Calculated properties

monoclinic InGa3AlAs5 (C2), C2 atomic arrangement with 50% mixed pairs
functional: DFT-LDA
remark: doubtful: it includes the strain energy of another functional's geometry
energy difference ΔE with respect to the Imm2 arrangement having 40% dissimilar-atom pairs: -1.018 meV atom⁻¹

Cs6Co2O5 (P42/mnm)
functional: PBE+U
largest local spin magnetic moment μ_spin: 2.520 Bohr magnetons